When the (11-20) surface plane of Al2Cu4AgNi [R3m, rhombohedral] (thickness t = 10.3 Å) is calculated with HSE06 (remark: doubtful), the electronic DOS in a window of about ±0.2 eV centered on the Fermi energy is 0.280 states/eV per atom.

We ran r²SCAN+D3(BJ) on PdPt2Se6 [P-31m, trigonal] and found that its electronic DOS in a window of about ±0.2 eV centered on the Fermi energy is 0.236 states/eV per atom.

When the (100) surface plane of SnSi4C2Ge3 [Imm2, orthorhombic] (thickness t = 5.2 Å) is calculated with PBEsol, the electronic DOS in a window of about ±0.2 eV centered on the Fermi energy is 0.364 states/eV per atom.

We ran HSE06 on the (101) surface of Zr6C2N [P42/mnm] (9.5 Å film) and found that its electronic DOS in a window of about ±0.2 eV centered on the Fermi energy is 0.448 states/eV per atom.